Computed values

Task: estimate the HSE06 hybrid DFT result for interstitial B (B$_{i}$) in 2H-WSe$_2$ (P6$_3$/mmc) (remark: a lower state may be missing; a charge may not be stable; this method missed its lab check on levels).
Answer: zero-phonon line energy E$_{ZPL}$ for capture of a hole by the defect with charge -1 0.77 eV, lattice relaxation energy for hole capture by the -1 charge state 0.28 eV, mean phonon energy ħω for hole capture at q = -1 56 meV, classical nonradiative hole-trapping barrier (defect charge -1 before capture) 0.22 eV, luminescence peak if a centre of charge -1 captures a hole radiatively 0.49 eV and PL band width W(300 K) for hole capture by the -1 state 0.33 eV

Task: estimate the rev-vdW-DF2 result for the surface reaction Al(CH$_3$)(ads) + H(ads) → Al(ads) + CH$_4$(ads) on Ru(0001).
Answer: TS Al···C distance (bond cleavage) 2.16 Å, d$_{TS}$(C-H), forming bond 1.47 Å, imaginary frequency of the transition state (magnitude, rigid slab) 1331 cm-1, transition-state net Bader charge of the adsorbate 1.11 e and ZPVE correction to the forward barrier height -0.03 eV

Q: What does ωB97M-V//ωB97X-D3(BJ) give for the gas-phase dissociation In(NHMe)3 → In(NHMe)2 + NHMe (remark: not checked against measurements)?
A: The energy required to break the bond at T = 0 K is 2.70 eV.

Task: estimate the HSE06 (relaxed in HSE06) result for one added water molecule (whole or as two hydroxyls) in amorphous In-Ga-Zn oxide (In:Ga:Zn = 2:1:3) (at a site beside a void where it rests at charge 0 as two hydroxyls, with O bonded to Ga at 2.02 Å, In at 2.12 Å, and O bonded to Ga at 1.89 Å, Zn at 2.06 Å, In at 2.43 Å, Fermi level at the conduction band minimum, against water vapour) (remark: a learned potential made the glass; not checked against measurements, and a related check on crystals missed; without dispersion; one site in one model).
Answer: E$_{form}$, charge state 0 -0.84 eV

Task: estimate the transition-state theory on optB88-vdW//r2SCAN+rVV10 result for dicarbonyl(cyclopentadienyl)cobalt adsorbed on clean W(110) surface (1.13 nm² supercell, gas pressure 10 Pa) (remark: not checked against measurements; the adsorbed molecule has a nearly broken bond).
Answer: lg θ$_{eq}$ for molecular adsorption at 250 °C, with no reactions considered 0.0

Q: What does a collision-limit estimate on PBE0-D3(BJ) give for the gas-phase reaction Ru(nacnac)3 → Ru(nacnac)2 + nacnac (nacnac: N,N'-dimethyl-2,4-pentanediiminato) (remark: not checked against measurements; a ground state's spin is unsure)?
A: The upper bound on log10(k∞/s⁻¹) at 200 °C is -10.4, the upper bound on log10(k∞/s⁻¹) at 300 °C is -4.6 and the upper bound on log10(k∞/s⁻¹) at 400 °C is -0.6.

Task: estimate the DFT (PBEsol) result for O at a Σ = 11 (332)[1$\bar{1}$0] symmetric tilt GB in body-centred cubic Mo (one impurity atom per 0.93 nm²) (remark: only its sign in r2SCAN was checked against measurements).
Answer: effect of solute on work of separation, per solute atom, Rice-Wang (positive = cohesion-enhancing, negative = embrittling), without solute rearrangement to other surface sites -1.04 eV

Task: estimate the r2SCAN meta-GGA result for a Ga atom (neighbours O at 1.80, 1.90 and 1.95 Å; nearest metal Ga at 2.87 Å; 4.85 Å from the defect) with the most spin in its sphere at an O vacancy holding one H (charge 0; as H on metal; the missing O was bonded to 2 Ga and 1 Zn; nearest metals Zn at 1.6 Å, Ga at 1.9 Å, Ga at 2.2 Å, Zn at 3.3 Å and Zn at 3.6 Å) in amorphous gallium-zinc oxide (2:1 Ga:Zn) (remark: a learned potential made the glass; this form is never the stable one in HSE06).
Answer: s contribution to the local spin moment in the PAW sphere 0.072 electrons, atomic p spin population (PAW sphere) 0.091 electrons and d-orbital spin population in the atom's PAW sphere 0.016 electrons

Q: What does rev-vdW-DF2 give for the dissociation of adsorbed CHCHCHCHCC into adsorbed CCHCHCHCC and H on Mo/N-terminated β-Mo$_2$N(001) (remark: this method missed its lab check)?
A: The intrinsic activation energy of the surface step, from the adsorbed reactant is 0.57 eV.

Task: estimate the PBEsol ΔSCF on HSE06 geometries result for an O atom (bonded to 3 In at 2.06 to 2.13 Å; 3.1 Å from the defect's centre; 2.8 Å into the amorphous In2O3 from the interface) at an O vacancy with added NH (charge 0; 1.0 Å into the amorphous In2O3 from the interface) in a stack of amorphous HfO$_2$ on an amorphous In$_2$O$_3$ substrate (remark: atoms' shifts narrowly missed their lab check; one small model of the interface).
Answer: ΔBE (O 1s, same atom, with defect minus without) 0.05 eV, O 1s core-level shift in the initial-state approximation, with respect to the same atom in the absence of the defect 0.07 eV and O 1s ΔBE, final-state part (with defect minus without, same atom) -0.02 eV

Task: estimate the LC-ωPBE-D3(BJ)/SMD//B3LYP-D4 result for Si–O bond cleavage by aqueous F⁻ in the low-k organosilicate cluster model Si(OSiH$_3$)(CH$_3$)$_2$-OSiH$_3$ (direct reaction in 1 M etchant without forming an adduct, 3 extra explicit solvent waters) (remark: this method missed its lab check; a lower path may exist).
Answer: Δ‡G at 25 °C (greatest increase from the reactants or any preceding local minimum) 127.7 kJ mol⁻¹ and base-10 logarithm of the per-bond Eyring rate in s⁻¹ at 25 °C and an etchant concentration of 1 mol L⁻¹ -9.6

Task: estimate the transition-state theory on HSE06-D3(BJ)//r2SCAN+rVV10 result for the reaction Si-H* + SiMe3(NMe2) → Si-NMe2* + SiHMe3 (SiMe3(NMe2) = (dimethylamino)trimethylsilane) on α-cristobalite SiO2(101) with 4.9 Si-H per nm² (1.63 nm² cell, gas at 10 Pa) (remark: r2SCAN+rVV10 missed its lab check on sticking probabilities).
Answer: log10 of the site-normalized net reaction rate in s⁻¹ at 150 °C, with competing channels neglected -14.9, log10 of the site-normalized net reaction rate in s⁻¹ at 250 °C, with competing channels neglected -12.6, log10 of the site-normalized net reaction rate in s⁻¹ at 350 °C, with competing channels neglected -11.0 and log10 of the site-normalized net reaction rate in s⁻¹ at 450 °C, with competing channels neglected -9.9

Task: estimate the RPBE//r2SCAN+rVV10 result for the etch step (*Ge)2(*SiH)GeH + F2(g) → (*Ge)2GeHF + *SiHF (F2 breaking the Ge-Si dimer bond) on Si$_{0.5}$Ge$_{0.5}$(100) (2×1) reconstruction with one H on each atom of the dimers (surface unit cell of 1.22 nm²) (remark: not checked against measurements; one random arrangement of the alloy).
Answer: E(product) − E(separated reactants) -6.24 eV and ΔE (separated reactants → product, best site) -6.37 eV

Task: estimate the LAK on r2SCAN geometries result for 3C-SiC (space group F-43m) doped with 1.5×10²¹ cm⁻³ Bi occupying 3.12% of the C sites (without spin-orbit coupling, periodic arrangement of neutral dopant atoms, undoped bulk r2SCAN cell dimensions) (remark: the same calculation in HSE06 missed its lab check).
Answer: optical effective mass of the undoped host in the rigid-band approximation at the same electron concentration 0.379 m0 and unscreened free-carrier plasma energy from rigid filling of the undoped host's conduction bands to the same electron concentration 2.34 eV

Task: estimate the HSE06 on r2SCAN geometries result for an O atom (bonded to 3 In and 1 Ga; 3.67 Å from the defect) at interstitial H (charge +1; as a hydroxyl; nearest metals Ga at 2.3 Å, Ga at 2.4 Å, Ga at 2.5 Å, In at 3.1 Å and In at 3.2 Å) in amorphous In-Ga oxide (In:Ga = 1:5) (remark: such values missed their lab check; a learned potential made the glass).
Answer: ¹⁷O quadrupolar coupling constant C_Q 2.45 MHz

Task: estimate the B3LYP-D4/C-PCM result for the first transition state in the aqueous cleavage of the Ga-O bond of Ga(OH)2(H2O)-OSn(OH)3 (a cluster model of an oxide of In, Ga, Zn or Sn, such as IGZO or ITO) by HF2⁻ (3 further explicit waters, etchant at 1 mol/L, a path on which the metal first binds the new group; at this point: Ga-F forms and H transfer).
Answer: Ga-O bond distance (bond to the leaving group) 1.916 Å, absolute value of the imaginary frequency 72 cm-1, length of the partially formed Ga-F bond 2.904 Å and forming bond–leaving group bond angle 75 °